Simulation summary

DFT-HSE06 gives neutral antisite Y on the Ba sublattice in BaYAgSSe$_{2}$ (Cmcm, orthorhombic) (36-atom cell) a calculated largest spacing between adjacent energy levels near the Fermi level of 2.045 eV and a calculated energy separation between the highest filled and lowest empty states of 0.000 eV.

DFT-r2SCAN predicts that neutral antisite Co on the Ni sublattice in TiCo$_{2}$Ni (P4/mmm, tetragonal) (32-atom cell) (remark: doubtful) has a mean outward relaxation of the nearest neighbours around the defect of -0.003 Å and a maximum atomic displacement in the host lattice of 0.033 Å.

DFT-r2SCAN predicts that neutral antisite Si on the Zn sublattice (site 2 of 3) in La$_{2}$Zn$_{4}$Al$_{3}$Si (P$\bar{4}$m2, tetragonal) (40-atom cell) has a mean outward relaxation of the nearest neighbours around the defect of 0.019 Å and a maximum atomic displacement in the host lattice of 0.060 Å.

r2SCAN0 predicts that In7As3Sb4 (R3m) has a calculated largest spacing between adjacent energy levels near the Fermi level of 0.710 eV and a calculated energy separation between the highest filled and lowest empty states of 0.710 eV.

DFT-r2SCAN gives CaPt$_{5}$Sb (P$\bar{1}$, triclinic) a density of states N(E) averaged over approximately E$_{F}$ ± 0.4 eV of 0.577 states/eV per atom.

DFT-PBEsol predicts that a neutral vacancy on the Pd sublattice in Ca$_{2}$Pd$_{3}$Si (R$\bar{3}$m, rhombohedral) (24-atom cell, from the pure elements) has a formation energy E$_{f}$ of 2.1 eV.

r2SCAN+rVV10 gives a neutral N vacancy (site 2 of 4) in In3AlN4 (Pc) (32-atom cell, from the pure elements) a formation energy E$_{f}$ of 2.4 eV.

DFT-PBEsol predicts that RhPS (P2$_{1}$3, cubic) has a formation energy of -0.8 eV atom⁻¹.